Computed values

Calculations on the point defect Bi_{Ga} in β-Ga₂O₃ (C2/m) (charge +1, spin 1/2, on the Ga site with 6 O at a mean 2.00 Å, about Cs symmetry, nucleus: O with 2 Ga at 1.84 Å and 1 Bi at 2.14 Å, 2.14 Å from the atom with the most spin) with r2SCAN on HSE06 geometries (remark: in a test radical the isotropic part was over 25% off the all-electron value) yield a ¹⁷O Fermi contact term of -94.7 MHz and a ¹⁷O anisotropic hfi parameter (A∥ − a)/2 of -18.3 MHz. Calculations on vacancy-mediated migration of Li in B₂Ti (P6/mmm) (on Ti's site, paired with a vacancy of Ti) with PBEsol on r2SCAN geometries (remark: not checked against measurements; activation energies built on it missed their lab check) yield an in-plane migration barrier, (001) plane of 5.11 eV, an upper bound on the barrier to 3D long-range migration, Em of 8.66 eV and a highest saddle-point energy for solute jumps, relative to the most stable solute–vacancy pair of 1.70 eV. With LC-ωPBE-D3(BJ)/SMD//B3LYP-D4, we obtain for the aqueous cleavage of the Si-C bond of Si(OH)2-CH2 in the ring Si(OH)2CH2(SiH2CH2) (a cluster model of SiC or SiCO) by HF (3 further explicit waters, etchant at 1 mol/L, associative path) (remark: this method missed its lab check) an overall free-energy barrier ΔG‡ (25 °C, largest climb from the reactants or any earlier minimum) of 103.4 kJ/mol and a decadic logarithm of the Eyring–Polanyi rate per bond in s⁻¹ at 25 °C with etchant at 1 mol dm⁻³ of -5.3. Calculations on the S_{O}–Zr_{Si} complex in α-quartz O₂Si (net spin 0 μB at charge +2 and 1 μB at charge +1, in a metastable form at charge +2) with HISS (remark: it has rearranged away from the named sites; a lower electronic state was found; one vibration describes it poorly; from an extrapolated curve; such barriers missed their lab check, and real ones can be far lower) yield a classical electron capture barrier at charge +2 from the configuration coordinate diagram of 2.32 eV. With harmonic transition-state theory on RPBE//rev-vdW-DF2, we obtain for the reaction Mo((CH3)3CN)2(N(CH3)2)2* → Mo((CH3)3CN)2(N(CH3)2)* + N(CH3)2* on Mo/Si-terminated tetragonal MoSi2(110) (remark: only an estimate, as no saddle converged; the reactant is unbound in this method, so this means little) a log10 kf(200 °C) in s⁻¹ of 10.8, a log10 kf(300 °C) in s⁻¹ of 11.3 and a log10 kf(400 °C) in s⁻¹ of 11.8. With r2SCAN+rVV10, we obtain for a B atom (bonded to 3 Cl, and to O of the surface) of intact adsorbed BCl3 on amine-functionalized monoclinic HfO₂(001) bearing 3.8 bridging NH₂ and 3.8 bridging OH groups per square nanometer (coverage 0.95 per nm²) (remark: the surface is metastable, as it has a lower form) a B-Cl bond length (min) of 1.85 Å, a B-Cl bond length (max) of 1.95 Å, a B(adsorbate)-O(surface) bond distance of 1.41 Å and a height z (z = 0 at the top heavy atom of the adsorbate-free surface) of 1.2 Å. Calculations on the O_{P}–Si_{Ga} complex in 3C-GaP (charge +1, spin 1/2, about Cs symmetry, nucleus: P with 4 Ga at 2.33 to 2.37 Å, 2.33 Å from the atom with the most spin, mean of 2 alike) with hybrid DFT (HSE06) (remark: this charge is never the stable one; the isotropic part lacks core polarization) yield a ³¹P isotropic hyperfine interaction a_iso of 48.3 MHz and an anisotropic part of the ³¹P hyperfine tensor, (A∥ − a_iso)/2 of 10.4 MHz. Calculations on an O atom (neighbours Ga at 1.84 Å (which has 4 O), Ga at 1.86 Å (4 O), Zn at 1.95 Å (4 O)) in Ga-Zn-O in the amorphous phase (Ga:Zn at. ratio 1:1) (defect-free, quenched sample 6, 1 eV broadening, energy scale calibrated to ZnO's measured peak) with r2SCAN with a full core hole (remark: such values missed their lab check; a learned potential made the glass) yield an onset energy of the oxygen K-edge NEXAFS spectrum at the 0.25 Mb level of 532.90 eV, a center of gravity of the O K-edge absorption from 528 to 548 eV of 538.66 eV, an O K-edge XANES peak energy (peak 1 of 3) of 535.7 eV, an O K-edge XAS peak position (peak 2 of 3) of 537.2 eV and an O K-edge absorption peak energy (3rd of 3 peaks) of 544.0 eV. Calculations on a surface Rh atom (bonded to 9 Rh, and to C of the adsorbate; 0.1 Å above the adsorbate-free surface's top heavy atom) beside the adsorbed product of the step OMe* → O* + CH3* (earlier: OMe is adsorbed alone) on bare Rh(111) (coverage 1.01 per nm²) with r2SCAN+rVV10 (remark: the product may have lower forms) yield a length of the shortest rhodium–rhodium bond of 2.65 Å, a length of the longest rhodium–rhodium bond of 2.74 Å and a bond length between surface Rh and adsorbate C of 2.10 Å. Calculations on trivalent Si center back-bonded to two Si atoms and one O atom near the Si(001)/Al₂O₃ interface (0.6 Å into the Si from interface 2, the lower (001) face of Si against Al2O3, total charge 0, reaction: Si• + HCl → Si-Cl + H) with r2SCAN+rVV10 (remark: one path at one site in one model; the released atom ends up bonded, not free; an end point may not be fully relaxed; more than one step, with one saddle converged; the path dips below its end; not checked against measurements) yield a back-reaction barrier, Eb,rev of 1.35 eV. With rev-vdW-DF2 with HSE06 band edges, we obtain for the point defect Ir_{Mo} in α-MoTe₂ (with the pure elements as reservoirs) (remark: not checked against measurements) an E_form (EF at midgap) of 1.72 eV and an energetically most favorable charge state, Fermi level halfway between VBM and CBM of 0.00 e. Calculations on a Ga atom (neighbours O at 1.81, 1.82, 1.89 and 1.94 Å; nearest metal Zn at 2.86 Å; 3.39 Å from the defect) at an O vacancy holding one H (charge 0; as H on metal; the missing O was bonded to 2 Ga and 1 Zn; nearest metals Zn at 1.6 Å, Ga at 2.0 Å, Ga at 2.6 Å, Ga at 3.2 Å and Zn at 3.2 Å) in Ga-Zn-O in the amorphous phase (Ga:Zn at. ratio 1:2) with LAK on r2SCAN geometries (remark: not checked against measurements; a learned potential made the glass; it may ionize in a larger cell; the isotropic part lacks core polarization; this form is never the stable one in HSE06) yield an isotropic hyperfine parameter for ⁶⁹Ga of 62.7 MHz, a principal value of A(⁶⁹Ga) with the smallest magnitude of 59.7 MHz, a principal value of A(⁶⁹Ga) with the second-largest magnitude of 60.2 MHz and a largest-magnitude principal value of the ⁶⁹Ga hyperfine tensor of 68.2 MHz. Calculations on the aqueous cleavage of the Sn-O bond of Sn(OH)3-OSn(OH)2CH3 (a cluster model of a tin-oxo resist) by water (3 further explicit waters, in pure water, hydrolysis) with ωB97M-V/SMD//B3LYP-D4 (remark: this method missed its lab check; includes the metal's uptake of water; the metal may hold too few waters; forms with a further bridge, which can be much lower, were left out) yield a G(product complex) − G(separated reactants) at 25 °C of -41.5 kJ/mol. Calculations on an isolated pair of neutral Lu and Pb atoms (lowest electronic state found, head-on collision, by centre-of-mass energy) with scalar-relativistic r2SCAN (remark: not checked against measurements; lacks spin-orbit coupling, which matters here) yield a minimum internuclear distance at a collision energy of 1 eV of 2.189 Å, a minimum internuclear distance at a collision energy of 3 eV of 2.071 Å, a minimum internuclear distance at a collision energy of 10 eV of 1.841 Å, a minimum internuclear distance at a collision energy of 30 eV of 1.580 Å and a minimum internuclear distance at a collision energy of 100 eV of 1.281 Å. With ωB97M-V/C-PCM//B3LYP-D4, we obtain for H₂O₂ attack on the Ge-O bond of Ge(OH)₃-OH in water, with the O-O bond of H₂O₂ kept intact (3 further explicit waters, etchant at 1 mol/L, associative path) (remark: this method missed its lab check) an overall free-energy barrier ΔG‡ (25 °C, largest climb from the reactants or any earlier minimum) of 51.8 kJ/mol and a decadic logarithm of the Eyring–Polanyi rate per bond in s⁻¹ at 25 °C with etchant at 1 mol dm⁻³ of 3.7. Calculations on a pair of substitutional manganese (replacing molybdenum) and interstitial oxygen atoms in Mo (Im3̄m) (108-site supercell, 1.88 Å apart, sharing no host neighbours, O beside 5 Mo) with RPBE on rescaled r2SCAN geometries (remark: not checked against measurements; the functionals find different magnetic states) yield a binding energy Eb (positive values indicate an attractive interaction) of 0.797 eV. With ωB97M-V//ωB97X-D3(BJ), we obtain for gaseous InBr3(C2H4) (name: tribromo(ethylene)indium) (remark: not checked against measurements) an adiabatic electron affinity (AEA) with the anion as a loose complex of fragments of 2.03 eV and a VDE (fragmented anion, loosely held together) of 3.42 eV. With HSE06-D3//r2SCAN+rVV10, we obtain for O3 adsorbed on hydroxylated α-Al2O3(1-102), with 4.1 terminal OH and 4.1 bridging OH per nm² (coverage 0.82 per nm², intact) (remark: not checked against measurements) an energy of adsorption, negative when adsorption is favorable of -0.60 eV. With hybrid DFT (HSE06), we obtain for Ga vacancy (V_Ga) near the heterojunction of pseudomorphic Al₀.₂₅Ga₀.₇₅N with GaN(0001) (4.2 Å into the GaN from interface 2, the N face, (000-1), of GaN against Al0.25Ga0.75N, at a site bonded to 4 N) (remark: one site in one model; the defect moves or rebonds away from this site; includes a wider rearrangement of the stack; this method missed its lab check; includes rebonding) a defect transition level above the valence band of GaN for charge +4 → +3, without lattice relaxation after the transition of 1.23 eV, a Franck-Condon relaxation energy in charge state +3 after the vertical transition from +4 of 1.07 eV, a defect transition level above the valence band of GaN for charge +3 → +4, without lattice relaxation after the transition of -0.56 eV, a Franck-Condon relaxation energy in charge state +4 after the vertical transition from +3 of 0.72 eV and a mass-weighted atomic displacement on charge capture or emission, ΔQ (+4/+3) of 6.6 amu^½ Å. Calculations on a Zn atom (bonded to 3 O; to 4 O without the defect; 1.68 Å from the defect) at an O vacancy (charge 0; the missing O was bonded to 1 In, 1 Ga and 1 Zn; nearest metals Ga at 1.7 Å, Zn at 1.7 Å, In at 2.2 Å, In at 3.0 Å and Zn at 3.3 Å) in amorphous In-Ga-Zn oxide (In:Ga:Zn = 2:1:3) with LAK on r2SCAN geometries (remark: such values missed their lab check; a learned potential made the glass) yield a nuclear quadrupole coupling constant C_Q of ⁶⁷Zn of -10.6 MHz. Calculations on the aqueous equilibrium [Ni(C3H4N2)2(H2O)4]²⁺ ⇌ [Ni(C3H4N2)2(OH)(H2O)3]⁺ + H⁺ (ligand, in any protonation state: pyrazole) with ωB97M-V/SMD//B3LYP-D4 with no outer waters and a literature proton hydration energy (remark: this method missed its lab check; the method's mean absolute error on like measurements is 4.1 log units) yield a pK_a at 25 °C of 8.4 and a ΔrG° at 25 °C of 47.8 kJ/mol. With rev-vdW-DF2, we obtain for the SiH₃SiHSiH₃ adsorbate on the Si/Ti-terminated Ti₅Si₃(0001) facet (remark: the program warned about an electronic state) a shortest Si-Ti distance (adsorbate Si, surface Ti) of 2.55 Å, a shortest H-Ti distance (adsorbate H, surface Ti) of 2.00 Å, a d_max(Si-H) within the adsorbate of 1.57 Å and a Si–Si bond length in the adsorbate of 2.32 Å. Calculations on the F_{O}–La_{Zr} complex in ordered Hf₀.₅Zr₀.₅O₂ (Pc) (polar orthorhombic phase, Hf and Zr in alternate (001) planes, charge +1, spin 1/2, on the O site with 2 Hf and 1 Zr at a mean 2.11 Å, about C1 symmetry, nucleus: F with 2 Hf at 2.11 to 2.19 Å and 1 La at 2.47 Å, part of the defect, 3.42 Å from the atom with the most spin) with PBEsol on HSE06 geometries (remark: a lower, rearranged state exists) yield a spin density integrated over the atom's Voronoi cell of 0.000 electrons. With ωB97M-V//ωB97X-D3(BJ), we obtain for the gas-phase dissociation NiMe2(cod)⁺ (rearranged) → NiMe(cod) + CH3⁺ (cod: 1,5-cyclooctadiene) (remark: not checked against measurements) an energy change on dissociation at 0 K of 6.49 eV. Calculations on a C vacancy with added H near the interface of nitrided SiO2 on the polar faces of 4H-SiC (3.8 Å into the 4H-SiC from interface 1, the Si face, (0001), of 4H-SiC against nitrided SiO2) with DFT (r2SCAN) (remark: one site in one model; one charge is only metastable; the passivant doesn't stay bonded at the defect; the defect moves or rebonds away from this site; the same calculation in HSE06 missed its lab check) yield an ε(-1/-2) − E_VBM, 4H-SiC of 2.82 eV. With LAK on r2SCAN geometries, we obtain for a Ga atom (bonded to 4 O at 1.81 to 1.86 Å) in a-InGaZnO (In:Ga:Zn = 3:2:1) (defect-free, quenched sample 7) (remark: such values missed their lab check; a learned potential made the glass; the sign means little, as η is near 1) a ⁷¹Ga quadrupolar coupling constant C_Q of -8.9 MHz. Calculations on an O vacancy (charge 0; 2.2 Å into the amorphous InGaZnO4 from the interface; nearest its centre are Ga at 1.6 Å, Zn at 1.6 Å and Zn at 1.7 Å) in a stack of amorphous SiO₂ film on amorphous InGaZnO₄ with PBEsol on HSE06 geometries (remark: atoms' shifts narrowly missed their lab check; one small model of the interface) yield a Ga 2p ΔBE due to the defect (initial state, single atom, r = 1.6 Å from the defect centre) of 0.61 eV, a Zn 2p ΔBE due to the defect (initial state, single atom, r = 1.6 Å from the defect centre) of 0.93 eV, a Zn 2p ΔBE due to the defect (initial state, single atom, r = 1.7 Å from the defect centre) of 1.06 eV, an O 1s ΔBE due to the defect (initial state, single atom, r = 2.8 Å from the defect centre) of 0.09 eV, an O 1s ΔBE due to the defect (initial state, single atom, r = 2.9 Å from the defect centre) of 0.04 eV and a defect-induced initial-state O 1s binding-energy shift averaged over 2 atoms 3.0 Å from the defect center of 0.13 eV. Calculations on the point defect Ptᵢ in wurtzite CdS with hybrid DFT (HSE06) yield a shortest Pt–S separation, defect charge +2 of 2.40 Å, a shortest Pt–S separation, defect charge +1 of 2.24 Å and a shortest Pt–S separation, defect charge 0 of 2.29 Å. With LAK on r2SCAN geometries, we obtain for a Ga atom (neighbours O at 1.80, 1.85, 1.88 and 1.93 Å; nearest metal Ga at 2.76 Å; 2.39 Å from the defect) at an O vacancy (charge +2; the missing O was bonded to 2 Ga and 1 Zn; nearest metals Ga at 2.0 Å, Ga at 2.4 Å, Zn at 2.9 Å, Ga at 3.0 Å and Zn at 3.7 Å) in amorphous Ga-Zn oxide (Ga:Zn = 2:1) (remark: such values missed their lab check; a learned potential made the glass; includes a lasting rearrangement of the glass) a ⁷¹Ga quadrupolar coupling constant C_Q of -17.1 MHz and an EFG tensor asymmetry of 0.85. Calculations on the point defect Cu_{Y} in cubic O₃Y₂ (charge 0, spin 1, on the Y site with 6 O at a mean 2.28 Å, about S6 symmetry, nucleus: Cu with 6 O at 2.13 Å, part of the defect and with the most spin) with PBEsol on HSE06 geometries (remark: transition-metal guests' couplings missed their lab check; the orbital term is left out, and may be large) yield a ⁶³Cu anisotropic hyperfine constant b (A∥ = a + 2b) of -20.5 MHz. Calculations on bulk BAs (F-43m) in which Ge substitutes for 3.12% of the B (N_Ge = 1.1×10²¹ cm⁻³) (periodic array of neutral dopants, at the undoped r2SCAN lattice, no spin-orbit coupling) with DFT (r2SCAN) (remark: not checked against measurements) yield a Fermi level relative to the conduction band minimum of the undoped host at the same electron concentration with a jellium background of 0.301 eV. Calculations on an In atom (with a share of the trapped electrons; neighbours O at 2.09, 2.17, 2.18 and 2.25 Å; nearest metal In at 3.02 Å; 2.69 Å from the defect) at interstitial H (charge -1; as a hydroxyl; nearest metals Ga at 2.3 Å, In at 2.6 Å, In at 2.7 Å, Ga at 2.7 Å and Ga at 2.7 Å) in In-Ga-O in the amorphous phase (In:Ga at. ratio 1:1) with HSE06 ΔSCF on r2SCAN geometries (remark: not checked against measurements; a learned potential made the glass; metals trap two of the electrons, and in HSE06 such forms are almost never as stable as charge +1; includes a lasting rearrangement of the glass; without the cell's charged background, about 0.2 eV higher per unit of positive charge) yield a XPS chemical shift ΔEb of the In 3d level relative to its mean in the defect-free film of -0.70 eV.